DFT results

NbTa₂Se₁₂I (space group P-42₁c)
functional: HISS
volume: 28.4 Å³ per atom

(100)-oriented FeLaSi₂ surface (space group Cmcm), t_film = 10.3 Å
functional: HSE06
density of states within about 0.2 eV of the Fermi level: 0.298 states/eV per atom
spin polarisation near the Fermi level: 24.02 %
largest spin moment on one atom: 3.041 μB

CoAl12 (space group Im-3)
functional: EAM (force field)
bulk modulus: 66 GPa

In3GaP3Sb (space group Amm2), (010) surface, 20.9 Å film
functional: HSE06
calculated smallest direct gap: 0.725 eV

In₃BN₄ (space group P-43m), neutral missing In atom, 64-atom supercell, referenced to the pure elements
functional: PBEsol
formation energy: 4.75 eV

Al₂In₆As₇Sb (space group P3m1)
functional: PET-OMat-S (machine-learned potential)
shear modulus (Hill average): 24.68 GPa
Young's modulus (Hill average): 63.35 GPa
elastic constant C11: 81.60 GPa
elastic constant C12: 34.82 GPa
elastic constant C13: 26.75 GPa
elastic constant C33: 98.89 GPa

RuAgKF₆ (space group P312), neutral K self-interstitial, supercell size: 27 atoms
functional: LC-ωPBE
remark: doubtful
calculated widest gap near the Fermi level: 3.603 eV

InTeI (space group C2/m), I-site Se, 1/12 substitution
functional: r2SCANh
remark: doubtful
calculated widest gap near the Fermi level: 1.058 eV

(11-20)-oriented Zn₄CdSeTe₄ surface (space group R3m), t_film = 4.3 Å
functional: HSE06
ionization energy: 6.02 eV

kutnahorite (MnCaC₂O₆), Mn-site Bi, 1/4 substitution
functional: BEEF-vdW
net spin moment of the cell: 16 μB
largest spin moment on one atom: 4.550 μB

(001)-oriented AuO surface (space group C2/c), t_film = 5.1 Å
functional: LDA
remark: doubtful: it includes the strain energy of another functional's geometry
surface energy: 1.24 J/m²

(11-20)-oriented 2H-CuYO₂ surface (space group P6₃/mmc), t_film = 5.3 Å
functional: LDA
electron affinity: 2.37 eV

Sn₂ZnAu₃Sc₃ (space group Amm2)
functional: r²SCAN
remark: doubtful: the cell and its end members may not have kept one structure
energy of mixing from ScAuSn and ScAuZn in the P-62m structure: -37.31 meV/atom

Fr2PoCl4Br2 (space group I4/mmm), (101) surface, 12.4 Å film
functional: PBEsol
electron affinity: 3.44 eV

Zn₂CdS₂Se (space group R3m)
functional: r²SCAN
calculated band gap: 1.23 eV

PdRb₂H₄ (space group I4/mmm)
functional: AM05
electron effective mass: 0.73 electron masses

Cu₄Ba₄P₂SbAs (space group Imm2)
functional: PET-MAD-S 1.6 (machine-learned potential)
volume: 25.3 Å³ per atom

(110)-oriented Pd₅RuGeSi₂ surface (space group Amm2), t_film = 6.9 Å
functional: PBEsol
surface energy: 1.75 J/m²

SrNiCu2Ga4 (space group R-3m), (10-10) surface, 5.9 Å film
functional: HSE06
work function: 3.95 eV

Pt₂S₃ (space group C2/m), S-site B (site 3 of 3), 1/18 substitution
functional: GFN1-xTB (tight binding)
density of states within about 0.4 eV of the Fermi level: 0.236 states/eV per atom

AlTiLaGe₂ (space group I-4m2), Ti-site W, 1/5 substitution
functional: r²SCAN
substitution energy: 1.98 eV

Ti2GaN (space group R3m), (11-20) surface, 7.4 Å film
functional: PET-OMat-S (machine-learned potential)
surface energy: 2.06 J/m²

Sn₃BaO₄ (space group P-62c)
functional: HISS+SOC
calculated widest gap near the Fermi level: 2.881 eV
calculated gap between filled and empty levels: 2.881 eV

InMnLa₃S₇ (space group P6₃)
functional: PBEsol
remark: not the ground state
transverse speed of sound in a polycrystal: 2.300 km/s
elastic Debye temperature: 269.5 K

(11-20)-oriented AlGa₄As₄Sb surface (space group R3m), t_film = 4.1 Å
functional: HSE06
calculated band gap: 2.16 eV

RuMn₂C₆N₆ (space group P-31m), neutral Ru antisite on the Mn site, 30-atom supercell, referenced to the pure elements
functional: r²SCAN
formation energy: 3.34 eV

(100)-oriented Cd₂MgS₃ surface (space group Cmc2₁), t_film = 18.4 Å
functional: HSE06
calculated band gap: 3.10 eV

Al₈CaSr₃ (space group Cm), neutral missing Al atom (site 1 of 4), supercell size: 36 atoms
functional: r2SCAN+SOC
density of states within about 0.4 eV of the Fermi level: 0.469 states/eV per atom

SrPdP (space group P63/mmc), (11-20) surface, 6.1 Å film
functional: TM
remark: doubtful: it includes the strain energy of another functional's geometry
surface energy: 1.23 J/m²

AlMn (space group Pm-3m), Mn-site Hf, 1/16 substitution
functional: PBEsol
remark: doubtful
net spin moment of the cell: 25.74 μB

Ti₂La₅O₁₂ (space group C2/m)
functional: AM05
density of states within about 0.4 eV of the Fermi level: 0.755 states/eV per atom

Ga₃AgAu₄Sr₂ (space group C222), Ga-site Zn (4-fold site), 1/9 substitution
functional: r²SCAN
density of states within about 0.4 eV of the Fermi level: 0.389 states/eV per atom